Simulation summary

## cubic HgSr (No. 221), indium-on-mercury substitution, 1 of 16 replaced
WC results
remark: doubtful: it includes the strain energy of another functional's geometry
substitution energy: -0.47 eV

## 6H-perovskite Ba3LiO9Ru2, platinum-on-ruthenium substitution, 1 of 4 replaced
GGA-PBE results
remark: not the ground state; doubtful
substitution energy: 2.04 eV

## trigonal C5GeSn6 (No. 156), aluminum-on-tin substitution (site 2 of 6), 1 of 18 replaced
GGA-PBEsol results
substitution energy: -1.76 eV

## hexagonal B2LiRh (No. 187), carbon-on-boron substitution, 1 of 12 replaced
r²SCAN results
substitution energy: 0.76 eV

## hexagonal ordered Pd2Ge0.5Si0.5 (No. 174), zinc-on-germanium substitution (site 3 of 3), 1 of 6 replaced
GGA-PBEsol results
remark: doubtful: it includes the strain energy of another functional's geometry
substitution energy: 0.33 eV

## cubic O3Os (No. 221), chlorine-on-oxygen substitution, 1 of 24 replaced
r²SCAN results
remark: doubtful
substitution energy: 1.90 eV

## hexagonal MoSe2Te2W (No. 187), sulfur-on-selenium substitution, 1 of 8 replaced
SevenNet-0 (machine-learned potential) results
remark: doubtful: it includes the strain energy of another functional's geometry
substitution energy: -0.22 eV

## trigonal ordered GaTe0.25Se0.75 (No. 156), zinc-on-gallium substitution (site 2 of 4), 1 of 16 replaced
LDA results
remark: doubtful: it includes the strain energy of another functional's geometry
substitution energy: 0.51 eV

## orthorhombic AlAsIn2Sb2 (No. 44), zinc-on-aluminum substitution, biaxial ε_∥ = -4.5% on (001) ≡ {001}_tet, doping level 1/5
GGA-PBE results
substitution energy: 0.43 eV

## hexagonal ordered Hg0.5Mg0.5Se (No. 186), antimony-on-selenium substitution (next to 1 Hg and 3 Mg), 1 of 16 replaced
r²SCAN results
substitution energy: 2.93 eV

## NbVO5 (Cc), Cl substituting for O (site 5 of 5), 1 in 20
GGA-PBEsol results
substitution energy: 1.92 eV

## monoclinic Al2O8SnZn3 (No. 8), silicon-on-aluminum substitution (site 2 of 2), 1 of 4 replaced
r2SCAN+SOC results
remark: doubtful: it includes the strain energy of another functional's geometry
substitution energy: 2.86 eV

## fcc Cu, nickel at a substitutional site, 1 of 27 replaced
SevenNet-0 (machine-learned potential) results
substitution energy: 0.12 eV

## TiNbSiGe (Cm), Ta substituting for Ti, 1 in 8
r²SCAN results
remark: doubtful: it includes the strain energy of another functional's geometry
substitution energy: 0.76 eV

## CdZnSeTe (R3m), Ag substituting for Zn, 1 in 7
GGA-PBEsol results
substitution energy: 1.40 eV

## hexagonal BrNNa2 (No. 187), carbon-on-nitrogen substitution, 1 of 8 replaced
revTPSS results
remark: doubtful: it includes the strain energy of another functional's geometry
substitution energy: -0.53 eV